Relaxed structures from a DFT study of these cases:
- H2 adsorbed on Si(100)-(2×1), with one H on each dimer atom, carrying the product of Ru(dmbd)(CO)3 → Ru(dmbd)(CO)2* + CO
- the reaction Ru(dmbd)(CO)2* + H2 → RuH(CO)2(dmbd·H)* (and then RuC8H12O2 leaves to the gas) on Si(100)-(2×1), with one H on each dimer atom, carrying the product of Ru(dmbd)(CO)3 → Ru(dmbd)(CO)2* + CO
- the reaction Ru(dmbd)(CO)2* + H2 → Ru(dmbd)(CO)(H2)* + CO on Si(100)-(2×1), with one H on each dimer atom, carrying the product of Ru(dmbd)(CO)3 → Ru(dmbd)(CO)2* + CO

They can include metastable forms and reference structures, such as a clean host or a free molecule. Learned potentials proposed many of the starting structures, and made any amorphous part.

A slab (C8H36O2RuSi56), relaxed in r2SCAN+rVV10 with the first 32 atoms held:
103
Lattice="10.8715 0 0 0 10.8715 0 0 0 30" pbc="T T F"
H 0.806 0.806 6.006
H 6.239 0.804 6
H 1.912 1.912 6.006
H 7.35 1.914 6
H 3.524 3.524 6.006
H 8.957 3.522 6
H 4.63 4.63 6.006
H 10.068 4.632 6
H 0.804 6.239 6
H 6.242 6.242 6.006
H 7.348 7.348 6.006
H 1.914 7.35 6
H 3.522 8.957 6
H 8.959 8.959 6.006
H 4.632 10.068 6
H 10.066 10.066 6.006
Si 0 0 6.928
Si 5.436 0 6.928
Si 2.718 2.718 6.928
Si 8.154 2.718 6.928
Si 0 5.436 6.928
Si 5.436 5.436 6.928
Si 2.718 8.154 6.928
Si 8.154 8.154 6.928
Si 4.077 1.359 8.287
Si 9.513 1.359 8.287
Si 1.359 4.077 8.287
Si 6.795 4.077 8.287
Si 4.077 6.795 8.287
Si 9.513 6.795 8.287
Si 1.359 9.513 8.287
Si 6.795 9.513 8.287
Si 8.13 0.026 9.646
Si 5.459 2.694 9.648
Si 10.848 2.741 9.639
Si 8.174 5.418 9.641
Si 2.697 5.459 9.646
Si 0.019 8.132 9.649
Si 5.411 8.177 9.642
Si 2.749 10.842 9.638
Si 1.367 1.354 10.898
Si 4.083 4.081 10.925
Si 6.791 6.797 10.918
Si 9.502 9.512 10.927
Si 6.794 1.357 11.092
Si 9.512 4.083 11.073
Si 1.361 6.796 11.087
Si 4.079 9.508 11.086
Si 2.716 2.711 12.219
Si 5.443 5.442 12.246
Si 8.129 8.16 12.247
Si 0.019 10.867 12.217
Si 8.154 2.735 12.477
Si 10.866 5.437 12.478
Si 2.727 8.146 12.493
Si 5.44 10.855 12.494
Si 9.607 1.299 13.679
Si 4.002 1.428 13.708
Si 1.433 3.995 13.706
Si 6.734 4.171 13.743
Si 4.173 6.726 13.745
Si 9.425 6.874 13.714
Si 1.29 9.583 13.726
Si 6.84 9.41 13.775
Si 2.213 0.508 14.932
Si 0.511 2.208 14.93
Si 4.93 3.217 14.917
Si 3.227 4.908 14.916
Si 10.35 8.667 14.918
Si 8.686 10.383 14.876
Si 7.645 5.98 14.963
Si 5.877 7.665 15.096
H 5.029 8.943 16.101
H 2.588 0.132 16.331
H 0.132 2.58 16.326
H 5.271 2.836 16.316
H 2.847 5.202 16.327
H 8.092 5.593 16.332
H 10.633 8.326 16.337
H 8.441 10.816 16.28
H 8.418 2.539 16.73
H 6.471 0.356 16.8
H 7.817 2.972 16.8
O 2.059 7.673 17.156
C 3.202 7.757 17.217
H 4.875 0.701 17.468
Ru 5.057 7.995 17.478
H 7.718 9.222 17.451
C 5.877 0.354 17.711
C 5.53 6.156 17.678
O 5.786 5.056 17.877
C 6.949 8.938 18.157
H 6.33 1.083 18.392
C 5.88 9.872 18.353
H 3.271 0.001 18.534
H 7.313 8.345 18.987
C 4.774 9.427 19.139
C 3.555 10.264 19.39
C 4.866 8.094 19.657
H 2.708 9.632 19.657
H 3.975 7.686 20.12
H 5.793 7.741 20.091
H 3.742 0.067 20.232

A slab (C8H36O2RuSi56), relaxed in r2SCAN+rVV10 with the first 32 atoms held:
103
Lattice="10.8715 0 0 0 10.8715 0 0 0 30" pbc="T T F"
H 0.806 0.806 6.006
H 6.239 0.804 6
H 1.912 1.912 6.006
H 7.35 1.914 6
H 3.524 3.524 6.006
H 8.957 3.522 6
H 4.63 4.63 6.006
H 10.068 4.632 6
H 0.804 6.239 6
H 6.242 6.242 6.006
H 7.348 7.348 6.006
H 1.914 7.35 6
H 3.522 8.957 6
H 8.959 8.959 6.006
H 4.632 10.068 6
H 10.066 10.066 6.006
Si 0 0 6.928
Si 5.436 0 6.928
Si 2.718 2.718 6.928
Si 8.154 2.718 6.928
Si 0 5.436 6.928
Si 5.436 5.436 6.928
Si 2.718 8.154 6.928
Si 8.154 8.154 6.928
Si 4.077 1.359 8.287
Si 9.513 1.359 8.287
Si 1.359 4.077 8.287
Si 6.795 4.077 8.287
Si 4.077 6.795 8.287
Si 9.513 6.795 8.287
Si 1.359 9.513 8.287
Si 6.795 9.513 8.287
Si 8.13 0.025 9.646
Si 5.458 2.694 9.647
Si 10.849 2.741 9.639
Si 8.174 5.419 9.641
Si 2.696 5.459 9.647
Si 0.019 8.132 9.649
Si 5.412 8.177 9.642
Si 2.75 10.842 9.637
Si 1.368 1.355 10.897
Si 4.082 4.081 10.924
Si 6.791 6.799 10.918
Si 9.501 9.51 10.927
Si 6.792 1.356 11.092
Si 9.513 4.084 11.072
Si 1.36 6.797 11.088
Si 4.079 9.508 11.087
Si 2.716 2.71 12.221
Si 5.442 5.443 12.243
Si 0.02 10.866 12.212
Si 8.129 8.16 12.251
Si 8.154 2.735 12.472
Si 10.866 5.438 12.481
Si 2.728 8.146 12.493
Si 5.44 10.855 12.497
Si 9.608 1.299 13.671
Si 4.002 1.428 13.713
Si 1.432 3.995 13.708
Si 6.733 4.171 13.737
Si 4.173 6.725 13.743
Si 9.424 6.873 13.72
Si 1.289 9.585 13.725
Si 6.84 9.41 13.78
Si 2.208 0.511 14.935
Si 0.504 2.21 14.929
Si 4.934 3.218 14.917
Si 3.229 4.907 14.916
Si 10.352 8.67 14.92
Si 8.688 10.389 14.876
Si 7.643 5.974 14.966
Si 5.875 7.661 15.099
H 5.007 8.928 16.093
H 2.58 0.132 16.333
H 0.11 2.582 16.322
H 5.289 2.844 16.315
H 2.85 5.205 16.325
H 8.087 5.571 16.332
H 10.644 8.33 16.339
H 8.447 10.837 16.276
H 6.424 0.324 16.72
O 2.053 7.649 17.211
C 3.196 7.743 17.248
H 4.861 0.703 17.442
H 7.715 9.223 17.418
Ru 5.052 7.997 17.481
C 5.868 0.35 17.654
C 5.524 6.159 17.691
O 5.78 5.062 17.902
C 6.95 8.948 18.133
H 6.355 1.09 18.298
C 5.882 9.883 18.325
H 3.277 0.021 18.531
H 7.319 8.364 18.967
C 4.784 9.447 19.13
H 2.461 5.209 19.171
H 3.113 4.964 19.43
C 3.569 10.287 19.387
C 4.882 8.119 19.661
H 2.724 9.656 19.665
H 3.995 7.716 20.136
H 5.813 7.769 20.088
H 3.764 0.093 20.224

A slab (C8H34O2RuSi56), relaxed in r2SCAN+rVV10 with the first 32 atoms held:
101
Lattice="10.8715 0 0 0 10.8715 0 0 0 30" pbc="T T F"
H 0.806 0.806 6.006
H 6.239 0.804 6
H 1.912 1.912 6.006
H 7.35 1.914 6
H 3.524 3.524 6.006
H 8.957 3.522 6
H 4.63 4.63 6.006
H 10.068 4.632 6
H 0.804 6.239 6
H 6.242 6.242 6.006
H 7.348 7.348 6.006
H 1.914 7.35 6
H 3.522 8.957 6
H 8.959 8.959 6.006
H 4.632 10.068 6
H 10.066 10.066 6.006
Si 0 0 6.928
Si 5.436 0 6.928
Si 2.718 2.718 6.928
Si 8.154 2.718 6.928
Si 0 5.436 6.928
Si 5.436 5.436 6.928
Si 2.718 8.154 6.928
Si 8.154 8.154 6.928
Si 4.077 1.359 8.287
Si 9.513 1.359 8.287
Si 1.359 4.077 8.287
Si 6.795 4.077 8.287
Si 4.077 6.795 8.287
Si 9.513 6.795 8.287
Si 1.359 9.513 8.287
Si 6.795 9.513 8.287
Si 8.132 0.024 9.644
Si 5.459 2.696 9.644
Si 10.848 2.741 9.644
Si 8.176 5.412 9.643
Si 2.695 5.46 9.644
Si 0.024 8.131 9.644
Si 5.412 8.177 9.644
Si 2.741 10.847 9.643
Si 1.358 1.357 10.916
Si 4.078 4.08 10.917
Si 6.793 6.794 10.917
Si 9.514 9.513 10.918
Si 6.796 1.361 11.084
Si 9.511 4.076 11.084
Si 1.359 6.796 11.085
Si 4.076 9.512 11.084
Si 0.001 -0.001 12.237
Si 2.716 2.719 12.225
Si 5.437 5.436 12.238
Si 8.154 8.153 12.229
Si 5.437 0.001 12.482
Si 8.152 2.72 12.49
Si 10.869 5.436 12.482
Si 2.719 8.153 12.488
Si 9.589 1.283 13.728
Si 4.004 1.443 13.716
Si 1.434 4.001 13.716
Si 6.718 4.156 13.735
Si 4.154 6.719 13.731
Si 9.431 6.867 13.722
Si 6.871 9.434 13.72
Si 1.284 9.587 13.732
Si 2.213 0.519 14.931
Si 0.507 2.218 14.943
Si 4.924 3.227 14.949
Si 3.219 4.926 14.938
Si 5.947 7.648 14.944
Si 10.36 8.654 14.94
Si 8.66 10.361 14.942
Si 7.649 5.944 14.956
H 2.607 0.165 16.328
H 0.138 2.592 16.341
H 5.293 2.837 16.342
H 2.813 5.297 16.319
H 8.034 5.572 16.349
H 5.576 8.049 16.331
H 10.724 8.261 16.332
H 8.282 10.734 16.339
H 3.827 9.363 17.722
H 1.708 9.316 17.754
O 5.073 5.697 17.992
O 0.586 5.755 17.957
C 1.451 6.077 18.648
C 4.205 6.055 18.662
H 5.313 9.164 18.658
C 1.294 9.497 18.745
C 4.284 9.521 18.697
H 0.263 9.147 18.756
H 1.284 10.581 18.903
H 4.311 10.601 18.879
Ru 2.83 6.791 19.717
C 2.087 8.836 19.829
C 3.537 8.843 19.803
H 5.288 8.046 20.738
H 0.376 8.01 20.809
C 4.214 8.145 20.826
C 1.451 8.125 20.867
H 3.832 8.109 21.84
H 1.865 8.082 21.868

A slab (C8H36O2RuSi56), relaxed in r2SCAN+rVV10 with the first 32 atoms held:
103
Lattice="10.8715 0 0 0 10.8715 0 0 0 30" pbc="T T F"
H 0.806 0.806 6.006
H 6.239 0.804 6
H 1.912 1.912 6.006
H 7.35 1.914 6
H 3.524 3.524 6.006
H 8.957 3.522 6
H 4.63 4.63 6.006
H 10.068 4.632 6
H 0.804 6.239 6
H 6.242 6.242 6.006
H 7.348 7.348 6.006
H 1.914 7.35 6
H 3.522 8.957 6
H 8.959 8.959 6.006
H 4.632 10.068 6
H 10.066 10.066 6.006
Si 0 0 6.928
Si 5.436 0 6.928
Si 2.718 2.718 6.928
Si 8.154 2.718 6.928
Si 0 5.436 6.928
Si 5.436 5.436 6.928
Si 2.718 8.154 6.928
Si 8.154 8.154 6.928
Si 4.077 1.359 8.287
Si 9.513 1.359 8.287
Si 1.359 4.077 8.287
Si 6.795 4.077 8.287
Si 4.077 6.795 8.287
Si 9.513 6.795 8.287
Si 1.359 9.513 8.287
Si 6.795 9.513 8.287
Si 8.13 0.025 9.646
Si 5.458 2.694 9.648
Si 10.849 2.741 9.639
Si 8.174 5.418 9.641
Si 2.696 5.459 9.646
Si 0.019 8.132 9.649
Si 5.411 8.177 9.641
Si 2.75 10.842 9.638
Si 1.368 1.355 10.898
Si 4.082 4.081 10.924
Si 6.79 6.798 10.917
Si 9.502 9.511 10.927
Si 6.793 1.356 11.092
Si 9.513 4.083 11.072
Si 1.361 6.796 11.088
Si 4.079 9.508 11.087
Si 2.716 2.711 12.221
Si 5.441 5.443 12.244
Si 8.128 8.159 12.247
Si 0.021 10.866 12.215
Si 8.154 2.735 12.473
Si 10.866 5.436 12.48
Si 2.728 8.147 12.495
Si 5.44 10.855 12.496
Si 9.609 1.299 13.674
Si 4.002 1.429 13.711
Si 1.432 3.994 13.709
Si 6.733 4.171 13.738
Si 4.173 6.726 13.746
Si 9.423 6.872 13.714
Si 1.29 9.584 13.728
Si 6.841 9.41 13.776
Si 2.212 0.511 14.936
Si 0.506 2.209 14.933
Si 4.933 3.218 14.918
Si 3.228 4.908 14.918
Si 10.348 8.666 14.916
Si 8.687 10.388 14.876
Si 7.644 5.975 14.965
Si 5.878 7.663 15.098
H 5.031 8.937 16.094
H 2.595 0.134 16.331
H 0.113 2.584 16.325
H 5.288 2.843 16.315
H 2.848 5.209 16.328
H 8.09 5.574 16.331
H 10.634 8.31 16.332
H 8.439 10.835 16.275
H 6.435 0.341 16.74
O 2.058 7.693 17.193
C 3.203 7.769 17.238
H 7.721 9.233 17.43
H 4.865 0.711 17.453
Ru 5.059 8.005 17.483
C 5.871 0.36 17.67
C 5.527 6.166 17.691
O 5.779 5.067 17.899
H 0.156 10.278 17.957
C 6.955 8.955 18.143
H 0.003 0.103 18.168
H 6.351 1.098 18.323
C 5.885 9.889 18.334
H 3.268 0.01 18.526
H 7.325 8.372 18.978
C 4.785 9.45 19.134
C 3.566 10.286 19.387
C 4.883 8.12 19.662
H 2.725 9.655 19.672
H 3.995 7.716 20.136
H 5.814 7.77 20.09
H 3.76 0.101 20.217

A slab (C8H36O2RuSi56), relaxed in r2SCAN+rVV10 with the first 32 atoms held:
103
Lattice="10.8715 0 0 0 10.8715 0 0 0 30" pbc="T T F"
H 0.806 0.806 6.006
H 6.239 0.804 6
H 1.912 1.912 6.006
H 7.35 1.914 6
H 3.524 3.524 6.006
H 8.957 3.522 6
H 4.63 4.63 6.006
H 10.068 4.632 6
H 0.804 6.239 6
H 6.242 6.242 6.006
H 7.348 7.348 6.006
H 1.914 7.35 6
H 3.522 8.957 6
H 8.959 8.959 6.006
H 4.632 10.068 6
H 10.066 10.066 6.006
Si 0 0 6.928
Si 5.436 0 6.928
Si 2.718 2.718 6.928
Si 8.154 2.718 6.928
Si 0 5.436 6.928
Si 5.436 5.436 6.928
Si 2.718 8.154 6.928
Si 8.154 8.154 6.928
Si 4.077 1.359 8.287
Si 9.513 1.359 8.287
Si 1.359 4.077 8.287
Si 6.795 4.077 8.287
Si 4.077 6.795 8.287
Si 9.513 6.795 8.287
Si 1.359 9.513 8.287
Si 6.795 9.513 8.287
Si 8.131 0.023 9.644
Si 10.846 2.741 9.638
Si 8.174 5.414 9.639
Si 2.699 5.461 9.645
Si 0.026 8.13 9.649
Si 5.41 8.176 9.643
Si 2.744 10.843 9.64
Si 5.457 2.698 9.651
Si 1.359 1.355 10.901
Si 4.083 4.092 10.93
Si 6.791 6.792 10.914
Si 9.509 9.511 10.921
Si 6.79 1.35 11.087
Si 9.512 4.081 11.075
Si 1.375 6.801 11.091
Si 4.072 9.505 11.087
Si 2.711 2.717 12.212
Si 8.142 8.146 12.23
Si 0.011 10.867 12.225
Si 5.441 5.457 12.262
Si 8.151 2.723 12.469
Si 0.007 5.439 12.469
Si 2.731 8.154 12.518
Si 5.433 10.85 12.489
Si 9.59 1.29 13.69
Si 3.988 1.429 13.695
Si 1.432 3.999 13.704
Si 6.73 4.153 13.729
Si 9.449 6.873 13.704
Si 6.845 9.389 13.741
Si 1.28 9.594 13.743
Si 4.178 6.734 13.79
Si 2.199 0.531 14.94
Si 0.492 2.221 14.925
Si 4.922 3.209 14.91
Si 3.218 4.909 14.935
Si 7.699 5.926 14.946
Si 10.341 8.672 14.934
Si 8.647 10.373 14.882
Si 5.982 7.608 15.099
H 5.406 0.535 16.215
H 2.577 0.193 16.344
H 0.107 2.604 16.318
H 5.284 2.784 16.29
H 2.822 5.23 16.338
H 8.13 5.521 16.317
H 10.645 8.301 16.345
H 8.283 10.79 16.264
H 6.053 8.717 16.403
H 5.294 10.696 16.415
O 2.447 8.198 16.656
C 3.546 8.072 16.972
C 5.418 5.893 17.65
Ru 5.296 7.782 17.612
O 5.551 4.777 17.881
H 6.689 0.232 18.25
H 8.141 7.835 18.326
H 8.2 10.185 18.283
C 7.169 7.807 18.807
C 7.259 10.358 18.8
H 4.616 0.206 18.874
C 6.526 9.071 19.015
C 5.164 9.053 19.424
H 7.066 7.017 19.542
H 3.292 10.087 19.498
C 4.356 10.304 19.596
C 4.598 7.751 19.659
H 3.528 7.711 19.835
H 7.494 10.784 19.782
H 5.162 7.018 20.227
H 4.518 10.715 20.598

A slab (C8H34O2RuSi56), relaxed in r2SCAN+rVV10 with the first 32 atoms held:
101
Lattice="10.8715 0 0 0 10.8715 0 0 0 30" pbc="T T F"
H 0.806 0.806 6.006
H 6.239 0.804 6
H 1.912 1.912 6.006
H 7.35 1.914 6
H 3.524 3.524 6.006
H 8.957 3.522 6
H 4.63 4.63 6.006
H 10.068 4.632 6
H 0.804 6.239 6
H 6.242 6.242 6.006
H 7.348 7.348 6.006
H 1.914 7.35 6
H 3.522 8.957 6
H 8.959 8.959 6.006
H 4.632 10.068 6
H 10.066 10.066 6.006
Si 0 0 6.928
Si 5.436 0 6.928
Si 2.718 2.718 6.928
Si 8.154 2.718 6.928
Si 0 5.436 6.928
Si 5.436 5.436 6.928
Si 2.718 8.154 6.928
Si 8.154 8.154 6.928
Si 4.077 1.359 8.287
Si 9.513 1.359 8.287
Si 1.359 4.077 8.287
Si 6.795 4.077 8.287
Si 4.077 6.795 8.287
Si 9.513 6.795 8.287
Si 1.359 9.513 8.287
Si 6.795 9.513 8.287
Si 8.131 0.024 9.644
Si 5.458 2.695 9.645
Si 10.848 2.742 9.643
Si 8.177 5.414 9.64
Si 2.695 5.46 9.646
Si 0.025 8.131 9.645
Si 5.41 8.177 9.644
Si 2.743 10.846 9.642
Si 1.363 1.359 10.912
Si 4.079 4.081 10.921
Si 6.793 6.792 10.913
Si 9.512 9.512 10.918
Si 6.791 1.356 11.085
Si 9.514 4.083 11.08
Si 1.364 6.799 11.089
Si 4.071 9.509 11.087
Si 2.718 2.719 12.23
Si 5.44 5.439 12.24
Si 8.146 8.153 12.227
Si 0.01 10.868 12.227
Si 8.152 2.725 12.473
Si 0 5.443 12.484
Si 2.723 8.15 12.504
Si 5.431 10.863 12.486
Si 9.592 1.292 13.696
Si 3.999 1.433 13.721
Si 1.437 4.007 13.721
Si 6.724 4.153 13.728
Si 4.183 6.727 13.744
Si 9.429 6.876 13.72
Si 6.849 9.41 13.723
Si 1.28 9.59 13.741
Si 2.202 0.524 14.942
Si 0.497 2.22 14.931
Si 4.933 3.216 14.939
Si 3.235 4.924 14.936
Si 7.638 5.957 14.937
Si 10.336 8.679 14.937
Si 8.638 10.384 14.894
Si 5.926 7.675 15.048
H 2.576 0.182 16.347
H 0.112 2.593 16.327
H 5.307 2.826 16.333
H 2.857 5.277 16.338
H 8.057 5.563 16.32
H 10.663 8.31 16.347
H 8.258 10.806 16.275
O 2.572 8.205 16.641
H 5.434 9.726 16.587
C 3.691 8.231 16.914
Ru 5.435 8.286 17.372
H 7.492 8.539 17.458
C 5.508 6.392 17.871
H 4.698 0.77 18.084
O 5.503 5.274 18.107
H 8.829 9.334 18.167
C 7.817 9.022 18.424
H 8.507 0.753 18.698
C 6.962 10.197 18.816
C 4.528 0.13 18.949
C 7.458 0.563 18.887
H 3.513 10.609 18.898
C 5.53 9.885 19.018
H 6.835 1.415 19.122
H 7.873 8.243 19.185
C 5.19 8.668 19.61
H 4.603 0.746 19.852
H 4.168 8.503 19.928
H 5.934 8.051 20.097

A slab (C7H36ORuSi56), relaxed in r2SCAN+rVV10 with the first 32 atoms held:
101
Lattice="10.8715 0 0 0 10.8715 0 0 0 30" pbc="T T F"
H 0.806 0.806 6.006
H 6.239 0.804 6
H 1.912 1.912 6.006
H 7.35 1.914 6
H 3.524 3.524 6.006
H 8.957 3.522 6
H 4.63 4.63 6.006
H 10.068 4.632 6
H 0.804 6.239 6
H 6.242 6.242 6.006
H 7.348 7.348 6.006
H 1.914 7.35 6
H 3.522 8.957 6
H 8.959 8.959 6.006
H 4.632 10.068 6
H 10.066 10.066 6.006
Si 0 0 6.928
Si 5.436 0 6.928
Si 2.718 2.718 6.928
Si 8.154 2.718 6.928
Si 0 5.436 6.928
Si 5.436 5.436 6.928
Si 2.718 8.154 6.928
Si 8.154 8.154 6.928
Si 4.077 1.359 8.287
Si 9.513 1.359 8.287
Si 1.359 4.077 8.287
Si 6.795 4.077 8.287
Si 4.077 6.795 8.287
Si 9.513 6.795 8.287
Si 1.359 9.513 8.287
Si 6.795 9.513 8.287
Si 8.131 0.024 9.644
Si 5.458 2.697 9.645
Si 10.849 2.741 9.644
Si 8.176 5.413 9.642
Si 2.695 5.46 9.646
Si 0.027 8.13 9.642
Si 5.411 8.177 9.644
Si 2.742 10.847 9.643
Si 1.362 1.358 10.915
Si 4.079 4.082 10.922
Si 6.793 6.793 10.916
Si 9.518 9.513 10.913
Si 6.792 1.357 11.084
Si 9.513 4.081 11.082
Si 1.36 6.797 11.088
Si 4.072 9.509 11.087
Si 2.719 2.717 12.232
Si 5.433 5.446 12.242
Si 8.157 8.152 12.222
Si 0.006 10.868 12.231
Si 8.151 2.722 12.478
Si 10.869 5.439 12.486
Si 2.719 8.15 12.498
Si 5.436 10.863 12.484
Si 9.59 1.288 13.709
Si 4 1.429 13.723
Si 1.436 4.003 13.721
Si 6.718 4.154 13.724
Si 4.169 6.734 13.746
Si 9.428 6.876 13.724
Si 6.864 9.412 13.71
Si 1.279 9.586 13.737
Si 2.202 0.515 14.941
Si 0.501 2.216 14.935
Si 4.925 3.223 14.934
Si 3.227 4.928 14.937
Si 7.626 5.956 14.935
Si 10.346 8.671 14.943
Si 8.645 10.376 14.912
Si 5.917 7.683 15.033
H 2.573 0.16 16.344
H 0.12 2.591 16.331
H 5.299 2.849 16.334
H 2.852 5.264 16.344
H 8.039 5.557 16.321
H 8.269 10.765 16.308
H 10.685 8.301 16.35
H 5.506 9.705 16.673
O 2.682 8.118 16.77
C 3.811 8.176 17.005
H 7.384 8.405 16.966
Ru 5.604 8.307 17.337
H 7.407 8.424 17.778
H 4.083 0.239 18.214
H 5.914 1.339 18.265
C 6.747 0.866 18.767
H 7.667 1.435 18.827
H 3.275 9.817 19.091
C 4.134 10.487 19.107
C 5.422 9.71 19.194
C 6.676 10.494 19.264
H 8.182 8.942 19.536
C 5.392 8.364 19.573
H 4.442 7.911 19.831
H 8.716 10.575 19.912
H 4.047 0.277 19.974
H 6.269 7.892 20
C 7.865 9.898 19.963
H 7.636 9.705 21.014

A slab (C7H36ORuSi56), relaxed in r2SCAN+rVV10 with the first 32 atoms held:
101
Lattice="10.8715 0 0 0 10.8715 0 0 0 30" pbc="T T F"
H 0.806 0.806 6.006
H 6.239 0.804 6
H 1.912 1.912 6.006
H 7.35 1.914 6
H 3.524 3.524 6.006
H 8.957 3.522 6
H 4.63 4.63 6.006
H 10.068 4.632 6
H 0.804 6.239 6
H 6.242 6.242 6.006
H 7.348 7.348 6.006
H 1.914 7.35 6
H 3.522 8.957 6
H 8.959 8.959 6.006
H 4.632 10.068 6
H 10.066 10.066 6.006
Si 0 0 6.928
Si 5.436 0 6.928
Si 2.718 2.718 6.928
Si 8.154 2.718 6.928
Si 0 5.436 6.928
Si 5.436 5.436 6.928
Si 2.718 8.154 6.928
Si 8.154 8.154 6.928
Si 4.077 1.359 8.287
Si 9.513 1.359 8.287
Si 1.359 4.077 8.287
Si 6.795 4.077 8.287
Si 4.077 6.795 8.287
Si 9.513 6.795 8.287
Si 1.359 9.513 8.287
Si 6.795 9.513 8.287
Si 8.131 0.024 9.644
Si 5.457 2.697 9.645
Si 10.848 2.742 9.644
Si 8.175 5.414 9.642
Si 2.694 5.46 9.646
Si 0.026 8.13 9.642
Si 5.411 8.178 9.645
Si 2.742 10.847 9.643
Si 1.362 1.359 10.916
Si 4.079 4.082 10.922
Si 6.793 6.794 10.916
Si 9.517 9.513 10.913
Si 6.791 1.357 11.084
Si 9.512 4.081 11.082
Si 1.36 6.798 11.088
Si 4.071 9.51 11.087
Si 2.719 2.718 12.232
Si 5.432 5.447 12.242
Si 8.156 8.153 12.223
Si 0.006 10.869 12.231
Si 8.151 2.723 12.477
Si 10.869 5.44 12.487
Si 2.719 8.15 12.498
Si 5.435 10.864 12.485
Si 9.59 1.29 13.707
Si 4 1.43 13.723
Si 1.435 4.004 13.722
Si 6.718 4.155 13.723
Si 4.169 6.734 13.746
Si 9.427 6.877 13.725
Si 6.863 9.413 13.712
Si 1.279 9.587 13.738
Si 2.202 0.516 14.941
Si 0.5 2.217 14.935
Si 4.926 3.225 14.933
Si 3.227 4.929 14.937
Si 7.624 5.957 14.936
Si 10.345 8.672 14.944
Si 8.645 10.379 14.912
Si 5.915 7.684 15.035
H 2.572 0.162 16.344
H 0.119 2.59 16.332
H 5.301 2.852 16.333
H 2.854 5.265 16.343
H 8.036 5.556 16.321
H 8.27 10.771 16.307
H 10.683 8.303 16.351
H 5.479 9.721 16.67
O 2.677 8.11 16.773
C 3.805 8.176 17.009
H 7.373 8.456 16.955
Ru 5.599 8.324 17.335
H 7.402 8.463 17.767
H 3.988 0.199 18.246
H 5.784 1.363 18.274
C 6.642 0.919 18.759
H 7.541 1.521 18.807
H 3.245 9.75 19.141
C 4.081 10.449 19.137
C 5.396 9.717 19.198
C 6.623 10.544 19.252
H 8.187 9.045 19.497
C 5.417 8.369 19.57
H 4.486 7.884 19.843
C 7.844 9.988 19.931
H 8.669 10.695 19.868
H 3.99 0.235 20.007
H 6.315 7.924 19.982
H 7.637 9.786 20.985

A slab (C8H34O2RuSi56), relaxed in r2SCAN+rVV10 with the first 32 atoms held:
101
Lattice="10.8715 0 0 0 10.8715 0 0 0 30" pbc="T T F"
H 0.806 0.806 6.006
H 6.239 0.804 6
H 1.912 1.912 6.006
H 7.35 1.914 6
H 3.524 3.524 6.006
H 8.957 3.522 6
H 4.63 4.63 6.006
H 10.068 4.632 6
H 0.804 6.239 6
H 6.242 6.242 6.006
H 7.348 7.348 6.006
H 1.914 7.35 6
H 3.522 8.957 6
H 8.959 8.959 6.006
H 4.632 10.068 6
H 10.066 10.066 6.006
Si 0 0 6.928
Si 5.436 0 6.928
Si 2.718 2.718 6.928
Si 8.154 2.718 6.928
Si 0 5.436 6.928
Si 5.436 5.436 6.928
Si 2.718 8.154 6.928
Si 8.154 8.154 6.928
Si 4.077 1.359 8.287
Si 9.513 1.359 8.287
Si 1.359 4.077 8.287
Si 6.795 4.077 8.287
Si 4.077 6.795 8.287
Si 9.513 6.795 8.287
Si 1.359 9.513 8.287
Si 6.795 9.513 8.287
Si 8.13 0.025 9.646
Si 5.458 2.694 9.648
Si 10.849 2.741 9.639
Si 8.174 5.419 9.641
Si 2.696 5.459 9.647
Si 0.019 8.131 9.649
Si 5.411 8.177 9.642
Si 2.75 10.842 9.638
Si 1.368 1.355 10.898
Si 4.082 4.081 10.925
Si 6.791 6.799 10.918
Si 9.502 9.511 10.927
Si 6.792 1.356 11.092
Si 9.513 4.084 11.072
Si 1.361 6.796 11.088
Si 4.079 9.508 11.087
Si 2.717 2.71 12.221
Si 5.441 5.443 12.244
Si 0.02 10.866 12.213
Si 8.13 8.16 12.25
Si 8.154 2.735 12.471
Si 10.866 5.438 12.481
Si 2.727 8.146 12.495
Si 5.439 10.854 12.497
Si 9.608 1.299 13.671
Si 4.002 1.428 13.713
Si 1.433 3.994 13.708
Si 6.734 4.171 13.736
Si 4.174 6.726 13.747
Si 9.424 6.873 13.719
Si 1.288 9.584 13.726
Si 6.84 9.409 13.779
Si 2.208 0.511 14.934
Si 0.504 2.21 14.929
Si 4.935 3.217 14.918
Si 3.229 4.906 14.918
Si 10.349 8.67 14.92
Si 8.686 10.389 14.875
Si 7.644 5.974 14.965
Si 5.878 7.662 15.101
H 5.027 8.948 16.1
H 2.581 0.132 16.333
H 0.111 2.583 16.322
H 5.291 2.844 16.315
H 2.85 5.2 16.328
H 8.089 5.57 16.331
H 10.637 8.331 16.339
H 8.443 10.837 16.275
H 6.445 0.339 16.752
O 2.061 7.668 17.162
C 3.204 7.757 17.221
H 4.866 0.706 17.448
H 7.719 9.233 17.44
Ru 5.058 8.004 17.479
C 5.871 0.358 17.677
C 5.531 6.165 17.696
O 5.785 5.068 17.908
C 6.951 8.953 18.149
H 6.341 1.097 18.334
C 5.881 9.887 18.34
H 3.273 0.018 18.525
H 7.317 8.366 18.983
C 4.777 9.446 19.134
C 3.558 10.283 19.382
H 2.712 9.65 19.65
C 4.872 8.117 19.66
H 3.983 7.711 20.128
H 5.801 7.766 20.092
H 3.743 0.087 20.223
